Computed values

With LAK on r2SCAN geometries, we obtain for an O atom (neighbours Ga at 1.87 Å (which has 3 O), In at 2.10 Å (5 O), Zn at 2.10 Å (5 O), Ga at 2.11 Å (5 O); 3.08 Å from the defect) at an O vacancy (charge +1; the missing O was bonded to 2 Ga and 1 Zn; nearest metals Ga at 1.7 Å, Zn at 1.9 Å, In at 2.8 Å, Ga at 2.8 Å and In at 3.4 Å) in amorphous InGaZnO$_4$ (a-InGaZnO$_4$) (remark: not checked against measurements; a learned potential made the glass; this form is never the stable one in HSE06) a ¹⁷O Fermi contact term of -39.1 MHz, a ¹⁷O hyperfine tensor eigenvalue closest to zero of -27.8 MHz, a ¹⁷O hyperfine principal value (intermediate in magnitude) of -28.0 MHz and a ¹⁷O hyperfine tensor eigenvalue of greatest magnitude of -61.4 MHz.